Computed values

Q: What does DFT-HSE06 give for the vacancy (Va_{Ge}) in germanium (at the measured lattice, charge -3, spin 1/2, about C1 symmetry, nucleus: Ge with 3 Ge at 2.49 to 2.53 Å, with the most spin) (remark: probably depends on the cell's size; sensitive to the k-mesh; the isotropic part lacks core polarization)?
A: The ⁷³Ge A-tensor principal component with the smallest absolute value is -174 MHz, the principal HFCC A(⁷³Ge), intermediate in magnitude is -176 MHz and the germanium-73 hyperfine interaction along the principal axis of strongest coupling is -198 MHz.

Q: What does DFT-HSE06 give for a vacant Ge site adjacent to a vacant O site (Va_{Ge}–Va_{O}) in rutile germania in #136 (charge -1, spin 1/2, about Cs symmetry, nucleus: Ge with 6 O at 1.74 to 1.96 Å, 1.91 Å from the atom with the most spin) (remark: the isotropic part lacks core polarization)?
A: The ⁷³Ge A-tensor principal component with the smallest absolute value is 9.81 MHz, the principal HFCC A(⁷³Ge), intermediate in magnitude is 10.1 MHz and the germanium-73 hyperfine interaction along the principal axis of strongest coupling is 11.0 MHz.

Q: What does DFT-HSE06 give for an interstitial Fe atom (Feᵢ) in zinc-blende Si₀.₅Ge₀.₅ (an ordered alloy, charge +1, spin 3/2, about C3v symmetry, nucleus: Ge with 4 Si at 2.38 to 2.40 Å, 4.89 Å from the atom with the most spin) (remark: the isotropic part lacks core polarization)?
A: The ⁷³Ge A-tensor principal component with the smallest absolute value is -1.93 MHz, the principal HFCC A(⁷³Ge), intermediate in magnitude is -1.93 MHz and the germanium-73 hyperfine interaction along the principal axis of strongest coupling is -3.35 MHz.

Q: What does DFT-HSE06 give for Ge on a lattice site adjacent to an interstitial C atom (Ge_{Si}–Cᵢ) in silicon (charge -1, spin 1/2, about Cs symmetry, nucleus: Ge with 4 Si at 2.41 to 2.47 Å, part of the defect, 3.97 Å from the atom with the most spin) (remark: the isotropic part lacks core polarization)?
A: The ⁷³Ge A-tensor principal component with the smallest absolute value is -0.04 MHz, the principal HFCC A(⁷³Ge), intermediate in magnitude is -0.07 MHz and the germanium-73 hyperfine interaction along the principal axis of strongest coupling is 0.08 MHz.